Relaxed structures from a DFT study of an ordered monolayer of the phosphonic acid C10H6F17O3P (R-PO(OH)2 → RPO3H* + ½ H2, R = 1H,1H,2H,2H-perfluorodecyl) on bare Ir(111)

They can include metastable forms, forms that only their symmetry keeps from distorting, and reference structures, such as a clean host or a free molecule. Many lattices were held, and may come from another functional. Learned potentials proposed many of the starting structures, and made any amorphous part.

A slab (20 C, 34 F, 10 H, 40 Ir, 6 O and 2 P atoms), relaxed in rev-vdW-DF2 with the first 20 atoms held:
112
Lattice="-8.1328 -4.6954 0 1.3555 -7.0432 0 0 0 42" pbc="T T F"
Ir -6.777 -10.174 1
Ir -5.422 -7.826 1
Ir -2.711 -7.826 1
Ir -6.777 -5.478 1
Ir -4.066 -5.478 1
Ir -1.355 -5.478 1
Ir -5.422 -3.13 1
Ir -2.711 -3.13 1
Ir 0 -3.13 1
Ir -1.355 -0.783 1
Ir -6.777 -8.608 3.213
Ir -4.066 -8.608 3.213
Ir -5.422 -6.261 3.213
Ir -2.711 -6.261 3.213
Ir 0 -6.261 3.213
Ir -6.777 -3.913 3.213
Ir -4.066 -3.913 3.213
Ir -1.355 -3.913 3.213
Ir -2.711 -1.565 3.213
Ir 0 -1.565 3.213
Ir -5.427 -9.383 5.425
Ir -4.075 -7.043 5.44
Ir -1.362 -7.035 5.425
Ir -5.416 -4.707 5.419
Ir -0.008 -4.694 5.44
Ir -4.066 -2.351 5.401
Ir -1.35 -2.359 5.42
Ir -0.001 -0.002 5.402
Ir -6.78 -7.061 5.462
Ir -2.713 -4.714 5.463
Ir -6.765 -10.205 7.603
Ir -2.697 -7.857 7.602
Ir 0 -7.824 7.6
Ir -6.805 -5.454 7.597
Ir -5.423 -3.13 7.6
Ir -2.742 -3.107 7.598
Ir -5.425 -7.846 7.667
Ir -4.087 -5.455 7.669
Ir -1.36 -5.498 7.668
Ir -0.021 -3.109 7.666
O -5.318 -7.852 9.842
O -1.25 -5.504 9.843
O -4.31 -5.447 9.8
O -0.243 -3.1 9.797
H -6.255 -9.104 10.38
H -2.19 -6.757 10.381
P -4.366 -6.817 10.489
P -0.299 -4.469 10.488
O -6.971 -9.797 10.571
O -2.906 -7.449 10.572
H -6.991 -5.968 11.617
H -2.922 -3.619 11.615
H -5.885 -4.608 11.921
H -1.817 -2.259 11.922
C -4.941 -6.564 12.173
C -0.871 -4.215 12.172
C -6.157 -5.622 12.252
C -2.088 -3.274 12.252
H -5.171 -7.558 12.595
H -1.101 -5.208 12.595
H -4.1 -6.155 12.754
H -0.031 -3.805 12.753
F -3.45 -9.601 13.351
F 0.615 -7.253 13.353
F -5.992 -10.356 13.533
F -1.924 -8.01 13.533
C -6.623 -5.578 13.696
C -2.557 -3.232 13.695
C -7.735 -4.531 14.024
F -3.044 -4.479 14.05
C -3.668 -2.184 14.023
F -7.108 -6.825 14.054
F -5.557 -5.321 14.526
F -1.491 -2.977 14.527
F -4.913 -8.44 15.337
F -0.847 -6.09 15.337
F -3.408 -6.819 15.421
F 0.658 -4.469 15.422
C -6.696 -11.421 15.56
C -2.629 -9.075 15.559
C -3.751 -8.04 15.926
C 0.315 -5.69 15.926
F -4.355 -3.253 16.034
F -0.29 -0.903 16.036
F -6.909 -3.988 16.191
F -2.843 -1.643 16.191
F -6.179 -6.996 17.165
F -2.113 -4.647 17.166
C -3.971 -7.868 17.476
C 0.095 -5.518 17.476
F -4.556 -5.554 17.574
F -0.491 -3.203 17.573
C -5.038 -6.792 17.88
C -0.972 -4.442 17.881
F -6.854 -9.836 18.027
F -4.344 -9.066 18.012
F -2.787 -7.489 18.027
F -0.278 -6.716 18.012
F -7.065 -5.124 19.107
F -2.997 -2.771 19.108
C -5.403 -6.818 19.412
C -1.336 -4.468 19.413
F -6.295 -7.821 19.635
F -2.227 -5.471 19.636
C -6.055 -5.493 19.928
C -1.988 -3.143 19.93
F -5.153 -4.492 19.994
F -1.086 -2.142 19.999
F -4.294 -7.059 20.167
F -0.226 -4.708 20.167
F -6.553 -5.703 21.166
F -2.488 -3.355 21.166

A slab (20 C, 34 F, 10 H, 40 Ir, 6 O and 2 P atoms), relaxed in rev-vdW-DF2 with the first 20 atoms held:
112
Lattice="-8.1328 -4.6954 0 1.3555 -7.0432 0 0 0 42" pbc="T T F"
Ir -6.777 -10.174 1
Ir -5.422 -7.826 1
Ir -2.711 -7.826 1
Ir -6.777 -5.478 1
Ir -4.066 -5.478 1
Ir -1.355 -5.478 1
Ir -5.422 -3.13 1
Ir -2.711 -3.13 1
Ir 0 -3.13 1
Ir -1.355 -0.783 1
Ir -6.777 -8.608 3.213
Ir -4.066 -8.608 3.213
Ir -5.422 -6.261 3.213
Ir -2.711 -6.261 3.213
Ir 0 -6.261 3.213
Ir -6.777 -3.913 3.213
Ir -4.066 -3.913 3.213
Ir -1.355 -3.913 3.213
Ir -2.711 -1.565 3.213
Ir 0 -1.565 3.213
Ir -5.421 -9.397 5.397
Ir -6.784 -7.043 5.398
Ir -4.063 -7.034 5.421
Ir -1.353 -7.04 5.448
Ir -5.412 -4.703 5.425
Ir -0.01 -4.701 5.42
Ir -4.059 -2.352 5.426
Ir -0.015 -0.009 5.429
Ir -2.707 -4.699 5.481
Ir -1.371 -2.349 5.462
Ir -6.746 -10.161 7.59
Ir -4.094 -10.15 7.602
Ir -5.438 -7.83 7.607
Ir -2.745 -7.83 7.592
Ir -6.78 -5.49 7.605
Ir 0.04 -3.123 7.599
Ir -4.091 -5.505 7.665
Ir -1.321 -5.462 7.659
Ir -2.722 -3.118 7.676
Ir -1.337 -0.787 7.665
O -0.004 -7.779 9.77
O -1.019 -5.37 9.774
O -2.878 -3.172 9.826
O -4.075 -5.509 9.879
H -6.147 -3.908 10.117
O -5.37 -3.309 10.218
P -3.949 -4.071 10.422
H -3.037 -6.694 10.473
P -0.848 -6.719 10.489
O -2.302 -7.268 10.862
F -6.558 -8.877 11.109
H 1.044 -6.855 11.902
C 0.019 -6.492 12.063
H -0.736 -4.422 12.216
C -3.75 -4.166 12.215
H -2.757 -9.066 12.431
H -2.972 -4.912 12.444
C -6.77 -9.094 12.454
H -2.404 -2.485 12.517
H -4.702 -4.556 12.614
F -5.378 -7.187 12.741
F -7.577 -6.874 12.654
C 0.026 -5.077 12.67
H -0.437 -7.191 12.772
C -3.422 -2.792 12.81
F -5.725 -9.898 12.885
C -6.587 -7.698 13.135
H -0.171 -5.129 13.751
F -2.42 -7.486 14.312
C -3.52 -2.807 14.322
C -6.648 -7.681 14.706
F -6.913 -5.305 14.742
F -4.809 -3.091 14.716
F -1.753 -1.291 14.687
F -2.707 -3.789 14.859
C -1.736 -8.489 14.958
F -4.888 -6.144 15.122
F 0.198 -3.278 15.076
F -5.83 -8.653 15.199
C -6.222 -6.314 15.355
C -1.954 -8.306 16.496
F -2.224 -5.93 16.497
F -0.163 -6.726 16.688
F -3.288 -8.423 16.757
C -6.47 -6.221 16.907
F -5.43 -10.901 17.01
C -1.464 -6.917 17.057
F -7.802 -6.386 17.146
F -2.635 -2.256 17.147
F -4.711 -4.626 17.236
F -5.786 -7.233 17.516
C -6.019 -4.855 17.546
F -0.149 -4.826 18.481
C -1.56 -6.771 18.616
F -2.313 -4.518 18.846
F -2.826 -7.092 19.01
C -1.245 -5.317 19.131
C -6.152 -4.792 19.105
F -0.681 -7.64 19.197
F -5.429 -9.514 19.316
F -4.641 -2.946 19.407
F -7.413 -5.158 19.471
C -4.522 -10.424 19.73
F -5.259 -5.659 19.665
F -0.272 -2.951 20.522
C -0.974 -5.242 20.672
F 0.268 -5.74 20.932
F -5.962 -3.492 21.076
F -1.901 -5.996 21.333
C -1.034 -3.792 21.26
F -2.301 -3.329 21.286
F -0.557 -3.815 22.524

A slab (20 C, 34 F, 10 H, 40 Ir, 6 O and 2 P atoms), relaxed in rev-vdW-DF2 with the first 20 atoms held:
112
Lattice="1.3555 11.7386 0 -5.4218 0 0 0 0 42" pbc="T T F"
Ir -2.711 1.565 1
Ir 0 1.565 1
Ir -4.066 3.913 1
Ir -1.355 3.913 1
Ir -2.711 6.261 1
Ir 0 6.261 1
Ir -4.066 8.608 1
Ir -1.355 8.608 1
Ir -2.711 10.956 1
Ir 0 10.956 1
Ir -4.066 0.782 3.213
Ir -1.355 0.782 3.213
Ir -2.711 3.13 3.213
Ir 0 3.13 3.213
Ir -4.066 5.478 3.213
Ir -1.355 5.478 3.213
Ir -2.711 7.826 3.213
Ir 0 7.826 3.213
Ir -4.066 10.173 3.213
Ir -1.355 10.173 3.213
Ir -2.711 0.002 5.446
Ir -4.063 2.339 5.436
Ir -2.705 4.691 5.44
Ir -0.006 4.69 5.421
Ir -4.055 7.033 5.43
Ir -1.367 7.035 5.429
Ir -2.707 9.4 5.437
Ir 0.001 9.387 5.406
Ir -4.055 11.731 5.43
Ir -1.368 2.344 5.455
Ir -0.008 1.562 7.598
Ir -4.078 3.921 7.592
Ir -1.33 3.915 7.644
Ir 0.017 6.284 7.592
Ir -4.078 8.616 7.608
Ir -1.334 8.618 7.607
Ir 0.014 10.937 7.605
Ir -2.722 1.575 7.679
Ir -2.713 6.287 7.67
Ir -2.718 10.945 7.676
O -1.159 4.043 9.728
O -2.604 6.23 9.787
O -2.727 11.002 9.824
O -2.934 1.584 9.864
H 0.195 11.091 10.232
H -3.344 3.105 10.488
P -2.165 4.933 10.486
P -3.162 0.229 10.583
O -3.444 4.047 10.838
O -0.408 11.312 10.989
H -0.265 5.421 11.748
H -1.568 7.587 11.807
H -4.884 1.07 11.912
C -1.337 5.422 12.009
C -3.944 0.55 12.172
C -1.76 6.796 12.55
H -2.569 2.197 12.64
H -2.869 11.316 12.609
H -1.489 4.635 12.762
H -2.828 6.824 12.807
C -3.104 1.382 13.152
F 0.394 6.995 13.531
F -4.854 2.939 13.598
F -0.603 9.435 13.646
H -2.353 0.755 13.66
C -0.964 7.086 13.803
C -4.005 2.017 14.198
C -1.205 8.49 14.441
F -2.55 8.748 14.443
F -2.258 3.526 14.726
F -4.808 1.061 14.781
F -1.247 6.141 14.768
C -3.222 2.756 15.326
F -4.321 4.85 15.593
F 0.436 10.693 15.767
C -0.671 8.597 15.914
F 0.565 8.019 15.967
F -2.595 1.805 16.084
C -4.081 3.681 16.26
F -1.731 10.699 16.273
F 0.157 3.059 16.516
C -0.541 10.053 16.475
F -1.525 7.895 16.711
F -2.066 4.232 17.384
C -3.388 4.017 17.628
F -3.469 6.397 17.741
F -0.558 0.55 17.814
C -0.184 10.112 18.007
F 1.003 9.46 18.196
F 0.104 5.28 18.251
C -3.959 5.284 18.358
F -3.523 2.942 18.457
F -2.638 0.395 18.584
C -0.046 11.555 18.596
F -1.167 9.476 18.704
C -3.582 5.357 19.881
F -0.718 2.26 19.963
F -2.265 5.024 20.026
F -3.574 11.368 20.037
F 0.416 7.274 20.085
F -2.806 7.604 20.102
C 0.506 11.602 20.066
C -3.806 6.774 20.512
F -4.343 4.455 20.567
C -1.084 1.241 20.774
F -0.09 10.639 20.828
F -2.381 1.396 21.115
F -0.335 1.286 21.897
C -3.826 6.792 22.076
F -3.789 8.078 22.493
F -2.749 6.141 22.572
F 0.473 6.217 22.555

A slab (20 C, 34 F, 10 H, 40 Ir, 6 O and 2 P atoms), relaxed in rev-vdW-DF2 with the first 20 atoms held:
112
Lattice="-8.1328 -4.6954 0 1.3555 -7.0432 0 0 0 42" pbc="T T F"
Ir -6.777 -10.174 1
Ir -5.422 -7.826 1
Ir -2.711 -7.826 1
Ir -6.777 -5.478 1
Ir -4.066 -5.478 1
Ir -1.355 -5.478 1
Ir -5.422 -3.13 1
Ir -2.711 -3.13 1
Ir 0 -3.13 1
Ir -1.355 -0.783 1
Ir -6.777 -8.608 3.213
Ir -4.066 -8.608 3.213
Ir -5.422 -6.261 3.213
Ir -2.711 -6.261 3.213
Ir 0 -6.261 3.213
Ir -6.777 -3.913 3.213
Ir -4.066 -3.913 3.213
Ir -1.355 -3.913 3.213
Ir -2.711 -1.565 3.213
Ir 0 -1.565 3.213
Ir -5.426 -9.391 5.386
Ir -6.783 -7.042 5.406
Ir -4.063 -7.033 5.428
Ir -5.41 -4.705 5.419
Ir -0.012 -4.701 5.423
Ir -4.054 -2.35 5.421
Ir -0.015 -0.008 5.428
Ir -1.355 -7.043 5.454
Ir -2.709 -4.699 5.483
Ir -1.371 -2.35 5.468
Ir -6.741 -10.159 7.591
Ir -4.103 -10.157 7.58
Ir -5.437 -7.837 7.615
Ir -2.746 -7.836 7.6
Ir -6.774 -5.488 7.603
Ir 0.041 -3.125 7.602
Ir -4.097 -5.495 7.682
Ir -1.323 -5.462 7.652
Ir -2.735 -3.12 7.682
Ir -1.332 -0.788 7.666
O -1.043 -5.383 9.742
O 0.051 -7.753 9.761
O -2.889 -3.175 9.793
H -4.347 -10.021 9.866
O -4.05 -5.488 9.866
H -3.049 -6.715 10.426
P -0.868 -6.738 10.458
P -3.903 -4.079 10.509
O -2.317 -7.362 10.698
O -5.326 -3.379 10.703
H -6.659 -9.763 11.34
H 0.017 -4.248 11.937
C -0.109 -6.421 12.066
C 0.686 -5.104 12.111
C -3.441 -4.279 12.239
H 0.547 -7.28 12.284
H -2.555 -4.928 12.301
H -2.261 -2.467 12.453
H -2.653 -9.261 12.666
H -4.279 -4.799 12.735
H -0.899 -6.411 12.831
C -3.178 -2.909 12.875
F -5.204 -7.873 13.27
F -7.346 -7.339 13.439
F -5.637 -10.442 13.522
C -6.778 -9.666 13.474
C -6.381 -8.203 13.892
C -3.019 -3.01 14.381
F -2.127 -7.736 14.494
F 0.509 -5.45 14.454
F -1.358 -1.346 14.537
F -2.046 -3.935 14.706
F -4.194 -3.433 14.964
C -2.616 -1.634 15
F -6.398 -5.639 15.348
C -6.242 -8.014 15.447
F -4.37 -6.529 15.486
F -5.435 -9.013 15.911
C -5.66 -6.634 15.922
F 0.647 -3.445 15.996
F -1.335 -6.173 16.49
C -2.62 -1.512 16.562
F 0.653 -7.146 16.721
F -2.556 -8.662 16.989
C -0.66 -7.198 17.089
F -1.894 -2.546 17.074
F -5.811 -4.075 17.448
C -5.675 -6.455 17.491
F -3.789 -4.988 17.589
F -6.961 -6.546 17.936
F -4.947 -7.472 18.036
C -5.087 -5.091 18.001
C -0.727 -6.998 18.646
F -0.893 -4.617 18.591
F -6.99 -10.19 18.695
F -2.029 -7.075 19.048
C -0.145 -5.619 19.136
F -1.376 -0.963 19.234
F -3.938 -9.559 19.612
C -5.114 -4.917 19.561
F -3.27 -3.369 19.706
F -6.399 -5.016 20.011
F -4.368 -5.902 20.136
C -4.557 -3.547 20.077
C -0.142 -5.429 20.692
F -0.292 -3.024 20.697
F -6.413 -8.596 20.812
F -1.421 -5.524 21.159
C 0.43 -4.055 21.184
F 0.614 -6.407 21.268
F -4.62 -3.549 21.428
F 0.364 -4.031 22.534

A slab (10 C, 17 F, 5 H, 24 Ir, 3 O and 1 P atoms), relaxed in rev-vdW-DF2 with the first 12 atoms held:
60
Lattice="-1.3555 7.0432 0 -5.4218 0 0 0 0 42" pbc="T T F"
Ir -5.422 1.565 1
Ir -2.711 1.565 1
Ir -4.066 3.913 1
Ir -1.355 3.913 1
Ir -5.422 6.261 1
Ir -2.711 6.261 1
Ir -4.066 0.782 3.213
Ir -1.355 0.782 3.213
Ir -5.422 3.13 3.213
Ir -2.711 3.13 3.213
Ir -4.066 5.478 3.213
Ir -1.355 5.478 3.213
Ir -5.417 0.003 5.444
Ir -4.077 2.342 5.428
Ir -1.347 2.34 5.424
Ir -5.423 4.706 5.441
Ir -2.708 4.696 5.41
Ir -4.073 7.039 5.431
Ir -2.696 1.582 7.592
Ir -4.046 3.916 7.605
Ir -1.373 3.907 7.609
Ir -2.724 6.235 7.596
Ir -5.427 1.584 7.663
Ir -5.405 6.249 7.666
O -5.376 1.549 9.796
O -5.352 6.355 9.801
P -5.009 0.234 10.489
H -2.714 1.54 10.807
H -2.233 5.511 10.757
O -2.311 6.491 10.771
F -2.074 3.68 11.605
C -3.016 1.531 11.87
F -4.28 3.577 11.891
C -4.308 0.71 12.088
C -3.095 2.992 12.267
H -2.175 1.076 12.413
H -5.076 1.277 12.637
H -5.457 6.837 12.663
F -2.47 5.583 13.428
C -2.87 3.249 13.794
F -1.584 2.87 14.079
F -4.46 4.956 14.195
C -3.116 4.72 14.275
F -3.72 2.441 14.508
F -0.364 0.194 15.412
F -2.568 0.046 15.632
C -2.643 5.062 15.733
F -1.341 4.69 15.886
C -2.731 6.594 16.072
F -3.422 4.367 16.614
F -1.635 2.155 17.083
F -4.981 1.551 17.603
C -2.603 6.904 17.607
C -0.878 1.356 17.892
F -1.636 6.109 18.153
F -3.796 6.618 18.205
C -1.114 1.826 19.364
F -0.599 3.068 19.505
F -2.431 1.871 19.654
F -0.495 0.993 20.23

A slab (10 C, 17 F, 5 H, 24 Ir, 3 O and 1 P atoms), relaxed in rev-vdW-DF2 with the first 12 atoms held:
60
Lattice="-1.3555 7.0432 0 -5.4218 0 0 0 0 42" pbc="T T F"
Ir -5.422 1.565 1
Ir -2.711 1.565 1
Ir -4.066 3.913 1
Ir -1.355 3.913 1
Ir -5.422 6.261 1
Ir -2.711 6.261 1
Ir -4.066 0.782 3.213
Ir -1.355 0.782 3.213
Ir -5.422 3.13 3.213
Ir -2.711 3.13 3.213
Ir -4.066 5.478 3.213
Ir -1.355 5.478 3.213
Ir -5.42 0.011 5.426
Ir -2.708 -0.001 5.399
Ir -4.069 2.348 5.437
Ir -1.348 2.351 5.448
Ir -5.429 4.69 5.427
Ir -2.706 4.686 5.434
Ir -2.709 1.529 7.592
Ir -4.058 3.933 7.607
Ir -5.406 6.273 7.595
Ir -2.722 6.267 7.598
Ir -5.409 1.54 7.661
Ir -1.368 3.924 7.662
O -5.333 1.59 9.831
O -1.326 3.791 9.91
O -4.229 3.928 10.091
H -3.312 3.561 10.216
P -5.532 2.993 10.397
F -5.015 5.886 12.138
C -5.646 2.809 12.192
H -0.887 1.938 12.336
H -1.663 4.439 12.461
H -4.658 2.506 12.572
C -0.8 3.994 12.982
C -5.236 5.12 13.255
F -4 4.621 13.652
F -2.843 0.78 13.858
F -1.439 6.705 13.944
H -1.155 3.623 13.954
C -5.735 6.06 14.398
C -3.387 0.106 14.92
F -4.638 2.13 15.09
F -6.076 5.278 15.472
F -3.739 6.536 15.606
C -4.065 1.163 15.872
F -1.912 2.142 16.179
F -5.033 0.56 16.616
F -3.256 4.21 16.657
C -3.061 1.849 16.858
F -4.972 3.129 17.544
C -3.611 3.185 17.482
F -2.777 0.967 17.857
F -2.413 5.784 18.712
C -3.083 3.486 18.923
F -1.748 3.207 18.99
F -4.539 5.383 19.137
C -3.269 4.973 19.371
F -3.751 2.69 19.804
F -3.018 5.068 20.694

A slab (10 C, 17 F, 5 H, 24 Ir, 3 O and 1 P atoms), relaxed in rev-vdW-DF2 with the first 12 atoms held:
60
Lattice="-1.3555 7.0432 0 -5.4218 0 0 0 0 42" pbc="T T F"
Ir -5.422 1.565 1
Ir -2.711 1.565 1
Ir -4.066 3.913 1
Ir -1.355 3.913 1
Ir -5.422 6.261 1
Ir -2.711 6.261 1
Ir -4.066 0.782 3.213
Ir -1.355 0.782 3.213
Ir -5.422 3.13 3.213
Ir -2.711 3.13 3.213
Ir -4.066 5.478 3.213
Ir -1.355 5.478 3.213
Ir -5.423 0.012 5.437
Ir -2.708 -0.001 5.404
Ir -4.076 2.342 5.431
Ir -5.435 4.69 5.429
Ir -2.704 4.69 5.421
Ir -1.353 2.353 5.452
Ir -2.728 1.535 7.593
Ir -4.05 3.926 7.585
Ir -5.403 6.269 7.602
Ir -2.727 6.259 7.602
Ir -5.416 1.557 7.678
Ir -1.354 3.93 7.67
O -5.519 1.586 9.814
O -1.397 3.859 9.797
H -3.725 3.756 9.94
P -5.842 2.916 10.522
H -5.074 5.837 10.545
C -4.318 3.809 10.882
H -3.416 5.726 11.185
C -4.428 5.289 11.254
H -3.728 3.242 11.62
O -1.089 2.57 11.927
F -3.751 0.809 12.229
H -1.092 1.621 12.166
F -6.323 5.363 12.735
C -4.949 5.528 12.66
F -1.91 0.048 13.209
C -4.637 6.965 13.166
F -4.379 4.644 13.548
F -2.795 2.441 14.275
F -5.178 0.669 14.364
C -3.872 0.328 14.564
C -3.129 1.536 15.244
F -5.182 6.309 15.412
F -5.018 2.907 15.722
F -1.991 1.055 15.815
C -3.98 2.276 16.34
F -2.649 4.249 16.281
F -4.474 1.337 17.203
C -3.174 3.346 17.163
F -5.134 4.655 17.656
F -2.154 2.723 17.824
F -2.963 6.28 18.041
C -4.019 4.123 18.232
C -3.262 5.305 18.929
F -4.4 3.246 19.205
F -2.123 4.879 19.515
F -4.074 5.823 19.878

A slab (10 C, 17 F, 5 H, 28 Ir, 3 O and 1 P atoms), relaxed in rev-vdW-DF2 with the first 14 atoms held:
64
Lattice="-5.4218 -4.6954 0 1.3555 -7.0432 0 0 0 42" pbc="T T F"
Ir -4.066 -10.174 1
Ir -2.711 -7.826 1
Ir 0 -7.826 1
Ir -4.066 -5.478 1
Ir -1.355 -5.478 1
Ir -2.711 -3.13 1
Ir 0 -3.13 1
Ir -4.066 -8.608 3.213
Ir -1.355 -8.608 3.213
Ir -2.711 -6.261 3.213
Ir 0 -6.261 3.213
Ir -4.066 -3.913 3.213
Ir -1.355 -3.913 3.213
Ir 0 -1.565 3.213
Ir -2.708 -9.393 5.409
Ir -4.075 -7.054 5.438
Ir -1.34 -7.055 5.436
Ir -2.71 -4.702 5.403
Ir 0.001 -4.689 5.437
Ir -1.349 -2.349 5.448
Ir -0.005 -0.008 5.432
Ir -4.047 -10.165 7.607
Ir -2.702 -7.833 7.615
Ir -4.034 -5.469 7.605
Ir -1.369 -5.478 7.61
Ir -2.737 -3.149 7.61
Ir 0.002 -7.803 7.669
Ir 0.011 -3.145 7.672
O 0.244 -7.765 9.783
O -0.091 -3.141 9.8
P -0.873 -2.039 10.525
H -3.528 -5.883 10.923
O -2.334 -2.523 10.978
H -2.384 -3.415 11.377
H -3.493 -7.447 11.76
C -3.85 -6.408 11.841
C 0.045 -1.664 12.032
F -1.097 -5.262 12.067
H -0.284 -0.66 12.34
H -0.266 -2.364 12.821
C -3.212 -5.731 13.037
F -3.479 -4.359 12.978
F -1.35 -7.198 13.133
C -1.663 -5.87 13.166
F -4.31 -9.446 13.577
F -3.769 -6.199 14.205
F -1.339 -3.887 14.447
C -1.047 -5.228 14.466
F 0.817 -6.704 14.601
C 0.507 -5.377 14.632
F -2.185 -8.994 15.105
F -1.637 -5.797 15.552
C -4.358 -9.47 15.979
F -4.688 -8.148 16.028
C -2.803 -9.6 16.161
F -3.834 -3.883 16.169
F -1.379 -1.495 16.662
F 0.469 -5.425 17.02
C -2.251 -8.958 17.482
F -2.536 -7.624 17.492
C -2.06 -2.06 17.684
F -1.707 -3.36 17.784
F -2.852 -9.548 18.555
F -0.364 -8.473 18.829

A slab (10 C, 17 F, 5 H, 28 Ir, 3 O and 1 P atoms), relaxed in rev-vdW-DF2 with the first 14 atoms held:
64
Lattice="-5.4218 -4.6954 0 1.3555 -7.0432 0 0 0 42" pbc="T T F"
Ir -4.066 -10.174 1
Ir -2.711 -7.826 1
Ir 0 -7.826 1
Ir -4.066 -5.478 1
Ir -1.355 -5.478 1
Ir -2.711 -3.13 1
Ir 0 -3.13 1
Ir -4.066 -8.608 3.213
Ir -1.355 -8.608 3.213
Ir -2.711 -6.261 3.213
Ir 0 -6.261 3.213
Ir -4.066 -3.913 3.213
Ir -1.355 -3.913 3.213
Ir 0 -1.565 3.213
Ir -2.708 -9.394 5.4
Ir -4.078 -7.054 5.444
Ir -1.357 -7.033 5.435
Ir -2.699 -4.707 5.44
Ir -0.005 -4.697 5.446
Ir -1.347 -2.357 5.434
Ir -0.001 -0.003 5.408
Ir -4.038 -10.189 7.604
Ir -2.705 -7.84 7.613
Ir 0.001 -7.819 7.61
Ir -4.08 -5.471 7.611
Ir -2.738 -3.114 7.604
Ir -1.372 -5.49 7.685
Ir 0.001 -3.116 7.674
O -1.38 -5.407 9.816
O -0.103 -3.136 9.787
H -3.852 -10.353 10.146
P -0.43 -4.436 10.538
C -4.332 -9.948 11.06
F -4.086 -5.373 11.439
H -3.668 -9.164 11.456
H 0.185 -7.146 11.68
O -1.044 -4.066 11.956
H -2.001 -3.852 11.988
C 0.844 -6.361 12.089
C -4.627 -4.665 12.482
F -3.684 -3.671 12.801
F -3.34 -7.365 13.029
H 0.368 -5.952 12.995
F -0.384 -1.721 13.574
C -4.736 -5.581 13.742
C -3.475 -6.461 14.048
F -2.372 -5.655 14.063
F -1.733 -8.683 14.66
F -4.994 -4.763 14.811
F -4.517 -8.21 15.256
C -3.529 -7.278 15.393
C -2.168 -7.982 15.749
F -1.257 -7.006 16.038
F -2.256 -3.719 16.135
F -3.835 -6.453 16.435
F -3.28 -9.816 16.852
C -2.225 -8.963 16.978
F -1.181 -1.99 17.019
C -2.283 -2.788 17.132
F -2.4 -8.217 18.109
F -1.089 -4.375 18.422
C -2.165 -3.557 18.488
F -3.267 -4.306 18.713
F -1.992 -2.703 19.517

A slab (10 C, 17 F, 5 H, 28 Ir, 3 O and 1 P atoms), relaxed in rev-vdW-DF2 with the first 14 atoms held:
64
Lattice="-5.4218 -4.6954 0 1.3555 -7.0432 0 0 0 42" pbc="T T F"
Ir -4.066 -10.174 1
Ir -2.711 -7.826 1
Ir 0 -7.826 1
Ir -4.066 -5.478 1
Ir -1.355 -5.478 1
Ir -2.711 -3.13 1
Ir 0 -3.13 1
Ir -4.066 -8.608 3.213
Ir -1.355 -8.608 3.213
Ir -2.711 -6.261 3.213
Ir 0 -6.261 3.213
Ir -4.066 -3.913 3.213
Ir -1.355 -3.913 3.213
Ir 0 -1.565 3.213
Ir -2.702 -9.4 5.434
Ir -4.059 -7.05 5.416
Ir -1.35 -7.049 5.439
Ir -2.712 -4.686 5.431
Ir 0.001 -4.697 5.404
Ir -1.36 -2.347 5.448
Ir -0.012 -0.01 5.429
Ir -4.086 -10.173 7.602
Ir -2.738 -7.817 7.615
Ir -4.064 -5.487 7.608
Ir -1.35 -5.463 7.609
Ir 0.019 -3.147 7.605
Ir 0.019 -7.809 7.671
Ir -2.72 -3.154 7.67
O -0.012 -7.837 9.849
O -2.706 -3.061 9.846
O -2.584 -7.93 10.115
H -2.542 -6.949 10.21
P -1.159 -8.693 10.385
F -2.386 -5.908 12.026
C -0.973 -8.828 12.18
H -1.383 -2.338 12.326
H -1.784 -9.476 12.54
H -0.16 -6.83 12.581
C -0.904 -7.528 12.996
F -3.309 -7.637 13.084
C -2.228 -6.778 13.098
F -3.941 -4.367 13.523
H -0.583 -7.785 14.017
C -2.334 -5.924 14.398
F -1.294 -5.029 14.384
C -3.678 -5.141 14.62
F -4.687 -6.05 14.748
F -3.953 -9.695 15.133
F -2.17 -6.768 15.466
F -2.712 -3.237 15.676
C -3.664 -4.199 15.883
C -3.668 -10.517 16.185
F 0.767 -6.76 16.297
F 0.458 -3.133 16.724
F -3.331 -4.937 16.98
C -3.661 -9.67 17.513
F -2.566 -8.856 17.526
F -0.623 -4.872 17.583
C 0.486 -4.085 17.699
F -3.585 -10.532 18.569
F -0.733 -2.566 19.037
C 0.383 -3.332 19.067
F -3.969 -7.225 19.257
F 0.288 -4.195 20.098

A slab (10 C, 17 F, 5 H, 28 Ir, 3 O and 1 P atoms), relaxed in rev-vdW-DF2 with the first 14 atoms held:
64
Lattice="-5.4218 -4.6954 0 1.3555 -7.0432 0 0 0 42" pbc="T T F"
Ir -4.066 -10.174 1
Ir -2.711 -7.826 1
Ir 0 -7.826 1
Ir -4.066 -5.478 1
Ir -1.355 -5.478 1
Ir -2.711 -3.13 1
Ir 0 -3.13 1
Ir -4.066 -8.608 3.213
Ir -1.355 -8.608 3.213
Ir -2.711 -6.261 3.213
Ir 0 -6.261 3.213
Ir -4.066 -3.913 3.213
Ir -1.355 -3.913 3.213
Ir 0 -1.565 3.213
Ir -2.696 -9.403 5.443
Ir -4.079 -7.058 5.434
Ir -1.356 -7.046 5.401
Ir -5.419 -4.701 5.408
Ir -2.708 -4.691 5.434
Ir 0.003 -4.688 5.437
Ir -1.352 -2.361 5.448
Ir -4.068 -10.192 7.61
Ir -2.702 -7.818 7.609
Ir 0.001 -7.8 7.6
Ir -4.071 -5.487 7.607
Ir -1.355 -5.513 7.604
Ir -2.728 -3.141 7.678
Ir 0.017 -3.141 7.691
O -2.657 -3.238 9.792
O -0.047 -3.213 9.819
H 0.401 -7.643 10.005
P -1.359 -2.852 10.53
H -2.211 -8.005 10.655
H -1.39 -6.443 10.831
C -0.026 -8.122 10.914
C -1.396 -7.485 11.192
H -0.651 -0.873 11.712
O -1.3 -3.667 11.897
F -3.378 -5.842 11.982
H -1.93 -3.36 12.582
C -1.724 -7.443 12.664
F -4.082 -7.681 12.986
C -3.099 -6.735 12.987
F -1.788 -8.732 13.202
F -0.719 -6.804 13.355
F -4.724 -4.334 13.65
C -3.136 -5.952 14.348
F -2.173 -4.976 14.314
C -4.494 -5.226 14.663
F -0.076 -1.454 14.683
F -2.847 -6.836 15.345
F 0.794 -5.06 15.271
C -4.506 -4.436 16.028
F -3.452 -3.568 16.041
F -0.096 -6.815 16.313
C 0.963 -5.954 16.29
F -0.482 -3.35 16.935
F -4.355 -5.339 17.04
F -3.407 -8.972 17.643
C 0.964 -5.146 17.634
F -1.43 -5.078 17.91
C -0.328 -4.297 17.887
F 1.092 -6.013 18.678
F -0.205 -3.686 19.086
